{"formula": "Al4Sb3P", "sg": "P-43m", "xc": "PBEsol", "volume [Å³/atom]": 26.7}